Calculations on orthorhombic AlZn$_{2}$Hf$_{2}$ (Cmmm) with r²SCAN yield an elastic modulus c$_{11}$ of 219 GPa, an elastic modulus c$_{12}$ of 66.8 GPa, an elastic modulus c$_{13}$ of 91.5 GPa, an elastic modulus c$_{22}$ of 225 GPa, an elastic modulus c$_{23}$ of 77.4 GPa and an elastic modulus c$_{33}$ of 182 GPa.
With r²SCAN, we obtain for MgP4 (P21/c) an elastic modulus c$_{44}$ of 53.9 GPa, an elastic modulus c$_{55}$ of 37.8 GPa, an elastic modulus c$_{66}$ of 48.1 GPa, an elastic modulus c$_{15}$ of -4.9 GPa, an elastic modulus c$_{25}$ of 1.3 GPa and an elastic modulus c$_{35}$ of -12.6 GPa.
With r2SCAN+U, we obtain for VO2 (P21/c) an elastic modulus c$_{44}$ of 114 GPa, an elastic modulus c$_{55}$ of 101 GPa, an elastic modulus c$_{66}$ of 105 GPa, an elastic modulus c$_{15}$ of 0.5 GPa, an elastic modulus c$_{25}$ of 1.5 GPa and an elastic modulus c$_{35}$ of 6.2 GPa.
With r²SCAN, we obtain for orthorhombic Ga$_{8}$Pd$_{3}$La$_{3}$ (Immm) an elastic modulus c$_{44}$ of 46.1 GPa, an elastic modulus c$_{55}$ of 47.8 GPa and an elastic modulus c$_{66}$ of 62.9 GPa.
With r²SCAN, we obtain for tetragonal RhLaGe$_{2}$Si (I4mm) an elastic modulus c$_{11}$ of 187 GPa, an elastic modulus c$_{12}$ of 64.9 GPa, an elastic modulus c$_{13}$ of 76.0 GPa, an elastic modulus c$_{33}$ of 182 GPa, an elastic modulus c$_{44}$ of 58.7 GPa and an elastic modulus c$_{66}$ of 52.3 GPa.
With r2SCAN+rVV10, we obtain for monoclinic ScBiS$_{3}$ (P2$_{1}$/m) an elastic modulus c$_{46}$ of 1.0 GPa.
With r²SCAN, we obtain for triclinic PdRh$_{2}$Sr$_{8}$ (P-1) an elastic modulus c$_{45}$ of 0.8 GPa, an elastic modulus c$_{46}$ of 0.1 GPa and an elastic modulus c$_{56}$ of -1.3 GPa.
With r2SCAN+rVV10, we obtain for monoclinic SnGe$_{2}$Se$_{6}$ (C2/c) an elastic modulus c$_{46}$ of 4.8 GPa.
Calculations on triclinic C$_{6}$H$_{10}$MnN$_{8}$O (P-1) with r2SCAN+rVV10 yield an elastic modulus c$_{45}$ of -1.2 GPa, an elastic modulus c$_{46}$ of 1.4 GPa and an elastic modulus c$_{56}$ of -0.3 GPa.
With r2SCAN+rVV10, we obtain for triclinic C$_{32}$H$_{32}$CuN$_{2}$O$_{10}$ (P-1) an elastic modulus c$_{44}$ of 4.7 GPa, an elastic modulus c$_{55}$ of 4.9 GPa, an elastic modulus c$_{66}$ of 24.1 GPa, an elastic modulus c$_{14}$ of 1.7 GPa, an elastic modulus c$_{15}$ of -0.2 GPa and an elastic modulus c$_{16}$ of 9.2 GPa.
With r²SCAN, we obtain for orthorhombic AlCu (Cmcm) an elastic modulus c$_{11}$ of 183 GPa, an elastic modulus c$_{12}$ of 73.0 GPa, an elastic modulus c$_{13}$ of 73.8 GPa, an elastic modulus c$_{22}$ of 265 GPa, an elastic modulus c$_{23}$ of 89.4 GPa and an elastic modulus c$_{33}$ of 252 GPa.
With r²SCAN, we obtain for rhombohedral BaCN$_{2}$ (R-3m) an elastic modulus c$_{11}$ of 70.4 GPa, an elastic modulus c$_{12}$ of 35.2 GPa, an elastic modulus c$_{13}$ of 40.1 GPa, an elastic modulus c$_{33}$ of 93.7 GPa, an elastic modulus c$_{44}$ of 0.1 GPa and an elastic modulus c$_{14}$ of -0.3 GPa.